Computed values

Formula & Case & Theory & Remark & pre-reaction adsorption energy (negative = energetically favorable) [eV] & Energy of reaction ΔE$_r$ (reactants and products both separated) [eV] \\
\hline
hydroxylated α-cristobalite SiO$_2$(101) (single silanols, 4.9 OH/nm²) & reaction O-SiH2(NHtBu)* + NH3 → O-SiH(NH2)(NHtBu)* + H2 (co-reactant's ligand exchange; following O-H* + SiH2(NHtBu)2 → O-SiH2(NHtBu)* + tBuNH2; the grafted Si is bonded to one O of the surface), 1.63 nm² cell & RPBE//r2SCAN+rVV10 & not checked against measurements & -0.36 & -0.40 \\